Computed values

## Mg3Y2Au4 (space group P-3m1), (0001) surface, 9.5 Å film
MS0 results
WF: 3.65 eV

## Ti₈Al₂C₃N₃ (space group P3̄m1, No. 164), oxygen-on-nitrogen substitution (site 2 of 2), 11.1% O-doped
DFT (r2SCAN) results
density of states within about 0.4 eV of the Fermi energy: 0.327 states/eV per atom

## ordered Cd₀.₈Zn₀.₂Te (space group Cm, No. 8), (0 1 0)-oriented surface, d_slab = 6.8 Å
N12 results
conduction band minimum below the vacuum level: 3.45 eV

## scandium tin antimonide Sc₁₀Sn₃Sb₃ (space group P31m, No. 157), indium-on-antimony substitution, on 1 of 9 sublattice sites
hybrid DFT (HSE06) results
density of states within about 0.4 eV of the Fermi energy: 0.534 states/eV per atom

## copper silicide Cu₅Si (space group P6̄2m, No. 189), (101̄0)-oriented surface, d_slab = 11.4 Å
DFT (r2SCAN) results
WF: 4.53 eV

## Cd₇S₄Se₂Te (space group R3m, No. 160)
DFT (r2SCAN) results
calculated widest band gap in the vicinity of the Fermi level: 0.234 eV
calculated energy of the lowest unoccupied state relative to the highest occupied state: 0.234 eV

## scandium indium nitride Sc₆In₂N (space group Fm3̄m, No. 225), (1 1 1)-oriented surface, d_slab = 5.1 Å
hybrid DFT (HSE06) results
remark: doubtful: it includes the strain energy of another functional's geometry
surface energy: 1.27 J m⁻²

## Ni4AuZn3 (space group Pmma)
vdW-DF-cx results
density of states within about 0.4 eV of the Fermi energy: 0.623 states/eV per atom

## SbSe₂, neutral antimony antisite on the selenium site in a sheet, 48-site supercell, μ_Se at the Se-rich limit
DFT (r2SCAN) results
remark: doubtful
formation enthalpy: -0.05 eV

## Mo-Ir compound MoIr₃ (space group P6₃/mmc, No. 194)
optB88-vdW results
remark: doubtful: it includes the strain energy of another functional's geometry
heat of formation: -0.34 eV/atom

## potassium lead oxide K₂Pb₂O₃ (space group I2₁3, No. 199), neutral potassium vacancy defect, 28-atom cell, μ_i = μ_i(pure element)
r²SCAN+rVV10 results
formation enthalpy: 3.63 eV

## aluminum hafnium zirconium carbide Al₄HfZr₂C₆ (space group R3̄m, No. 166), neutral carbon vacancy defect (next to 3 Al and 3 Zr), supercell of 52 atoms
r²SCAN+SOC results
density of states within about 0.4 eV of the Fermi energy: 0.148 states/eV per atom